Computed values

Ti-for-Co substitution at the B20 CoSi(001)//O-terminated α-quartz SiO2(0001) coincidence interface, area per solute 1.54 nm², supercell with 8:7 surface cells, rotation angle 0°, in-plane strains in SiO2 of 2.9% and 1.8% by DFT (r2SCAN) (remark: not checked against measurements; an idealized interface, with no sites tried inside the SiO2; the partner has distorted; r2SCAN probably overstates its magnetism; the host has moments that may be an artifact; the interface was relaxed in a higher electronic state; the conductor would break within itself first; the fracture surfaces are metastable; the bare oxygen-rich face may have a lower form) => free-surface segregation energy from a substitutional site in bulk CoSi (negative if bound), solute on the CoSi fracture surface -2.61 eV
zinc-blende GeSi, Ga incorporated on the Si sublattice neighboring Ga incorporated on the Si sublattice, an ordered alloy, charge -1, spin 1/2, about C2v symmetry, nucleus: Si with 4 Ge at 2.39 to 2.41 Å, 6.1 Å from the atom with the most spin, mean of 4 alike by hybrid DFT (HSE06) (remark: the cell is far too small for this state; the isotropic part lacks core polarization) => weakest principal silicon-29 hyperfine coupling 0.43 MHz, middle principal silicon-29 HFC value by magnitude 0.51 MHz, largest-magnitude principal value of the ²⁹Si hyperfine tensor -4.31 MHz
HCOOH* → CHOH* + O* on Cp-precovered Ru(10-15) (1.8 Cp/nm²), supercell area of 1.69 nm² by harmonic transition-state theory on r2SCAN+rVV10//rev-vdW-DF2 (remark: the same calculation in rev-vdW-DF2 missed its lab check on clean surfaces' barriers; any barrier to entering the layer is left out) => log10 of the reactive sticking probability at 300 °C, assuming no blocking by the layer 0.0
Mo(110)–monoclinic HfO2(010)–Mo(110) junction with O added at an areal density of 5.6 nm⁻², Mo atom (bonded to 1 H at 1.84 Å and 10 Mo at 2.63 to 3.17 Å; bonded to the added H; 2.0 Å into the electrode from the electrode's outer plane) at interstitial H (3.3 Å into the electrode from the electrode's outer plane) in a stack by r2SCAN ΔSCF (remark: atoms' shifts narrowly missed their lab check; one small model of the interface) => Mo 3d core-level shift relative to the same atom in the defect-free structure 0.00 eV
cubic O3Sc2 in Ia-3, Ce incorporated on the Sc sublattice, 8a site, CN = 6 (O), d_avg = 2.12 Å by hybrid DFT (HSE06) => shortest Ce–O bond length, q = +1 2.21 Å, off-center displacement of Ce (charge state +1) 0.00 Å, shortest Ce–O bond length, q = 0 2.32 Å, off-center displacement of Ce (charge state 0) 0.00 Å
FePd in P4/mmm, (001) surface, L1₀ ordered, 18.6 Å slab, 1×1 in-plane cell, relaxed, split between planes 1.86 Å apart, Fe outermost on one side and Pd on the other, Pd atom lying 1.82 Å below the top Fe-side atom by DFT (PBEsol) => outward displacement from the ideal bulk position 0.01 Å, in-plane shift Δr∥ from the bulk lattice site 0.00 Å, q_Bader -0.48 e, closest Pd-Fe contact 2.621 Å, atomic magnetic moment 0.39 μ_B
a-GeSe, reaction Ge-Ge + NH3 → Ge-NH2 + H-Ge of one molecule with one Ge-Ge bond, for a typical Ge–Ge bond of 2.64 Å, with 2 Se and 1 Ge neighbors on the attacked atom and 2 Se and 2 Ge on the leaving atom, whose other bonds make angles of 109°, 111° and 131° with this bond by PBE0-D3(BJ) on r2SCAN+rVV10 geometries (remark: barely checked against measurements; a learned potential made the glass; other bonds change too; probably about 0.2 eV too low, to judge by coupled cluster on molecules) => Ea (from the molecule's lowest state next to the bond) 2.05 eV
initially clean HfN(100) after adsorption of 14.7 F atoms per nm², removal of one surface atom as HfF4(g), 0.81 nm² supercell by r2SCAN+rVV10 (remark: not checked against measurements; a rebuilt layer, which a real surface needn't reach; an upper bound; r2SCAN+rVV10's magnetism here may be an artefact) => energy required for removal at the least strongly held site found, any ligands being taken from the surface 3.74 eV
amorphous Ga2O3, O atom (bonded to 3 Ga; 3.35 Å from the defect) at interstitial H (charge +1; as a hydroxyl; nearest metals Ga at 2.4 Å, Ga at 2.5 Å, Ga at 2.5 Å, Ga at 2.6 Å and Ga at 3.0 Å) by HSE06 on r2SCAN geometries (remark: such values missed their lab check; a learned potential made the glass) => ¹⁷O quadrupolar coupling constant C_Q 6.40 MHz
monoclinic HfO2 in P21/c, Rh on Hf's site, charge 0, spin 1/2, about C1 symmetry, nucleus: Hf with 7 O at 2.04 to 2.25 Å, 3.85 Å from the atom with the most spin by r2SCAN on HSE06 geometries (remark: hardly checked against measurements for such a metal; the isotropic part lacks core polarization) => isotropic hyperfine coupling constant of ¹⁷⁷Hf 4.34 MHz, axial part (A∥ − A_iso)/2 of the ¹⁷⁷Hf hyperfine tensor 1.13 MHz
F-doped rutile GeO2 (P42/mnm) with 1.04% of the O sites substituted (7.5×10²⁰ cm⁻³), neutral dopants on a regular lattice, r2SCAN cell of the dopant-free crystal, SOC off by TASK on r2SCAN geometries (remark: the same calculation in HSE06 missed its lab check) => Burstein–Moss shift ΔEBM (undoped host, rigid bands, same electron concentration) 0.992 eV, optical effective mass of the undoped host in the rigid-band approximation at the same electron concentration 0.427 m0, unscreened free-carrier plasma energy from rigid filling of the undoped host's conduction bands to the same electron concentration 1.55 eV
zircon-type HfO4Si, H interstitial neighboring P incorporated on the Si sublattice, in the q = -2 charge state by DFT (r2SCAN) => Bader partial charge q on one oxygen atom lying 1.4 Å from the defect center -1.46 e, Bader partial charge q on one silicon atom lying 1.9 Å from the defect center 3.10 e, average net Bader charge of 2 oxygen atoms at a distance of 2.0 Å from the defect centre -1.46 e, Bader partial charge q on one oxygen atom lying 2.3 Å from the defect center -1.40 e, Bader partial charge q on one oxygen atom lying 2.5 Å from the defect center -1.41 e, Bader partial charge q on one oxygen atom lying 2.7 Å from the defect center -1.42 e
H/Ge(100)-(2×1) with H-Ge-Ge-H dimers, etch step (*Ge)2GeF2 + HF(g) + HF(g) → (*Ge)GeF3 + *GeH + HF(g) (HF breaking the Ge-Ge back bond, with a second HF as the proton's relay; once the site has reacted with 1 HF), cell area 1.28 nm² by r2SCAN+rVV10 (remark: not checked against measurements) => coadsorption energy E_coads of both reactant molecules (negative = bound) -0.97 eV, reaction energy ΔEr (free reactants → free products) -0.12 eV, reaction energy ΔEr (free reactants to adsorbed products, desorption excluded) -0.42 eV, desorption energy E_des of the volatile product 0.29 eV
Cl dopant at the O site of amorphous In-Ga-O with cation ratio In:Ga = 1:2, on a threefold-coordinated O site with Ga neighbors at 1.87, 1.88 and 2.04 Å in the pristine host by HSE06 (relaxed in HSE06) (remark: a learned potential made the glass; not checked against measurements; one site in one model) => Fermi level, counted upwards from the conduction band minimum, at which the ion takes two electrons and parts into a neutral O vacancy and a distant ion (charge +1) 0.55 eV
monoclinic O2Zr in P21/c, F interstitial neighboring Ga incorporated on the Zr sublattice, charge -1, spin 1/2, about C1 symmetry, nucleus: Zr with 7 O at 2.09 to 2.29 Å and 1 F at 2.15 Å, 2.22 Å from the atom with the most spin by hybrid DFT (HSE06) (remark: this charge is never the stable one) => CQ(⁹¹Zr) -27.3 MHz, electric field gradient asymmetry parameter 0.58, net spin within the atom's Voronoi cell -0.015 electrons, s-orbital spin population in the atom's PAW sphere -0.003 electrons, p-projected spin magnetization within the atom's PAW sphere -0.001 electrons, atomic d spin population ρd (PAW sphere) -0.011 electrons
LaCl3(10-10), reaction La* + Cl* + H2O(g) → La(OH)* + HCl(g) at a top La atom (originally bonded to 8 Cl), 1.96 nm² supercell by RPBE//r2SCAN+rVV10 (remark: not checked against measurements) => reaction energy ΔE for taking up the ligand 0.23 eV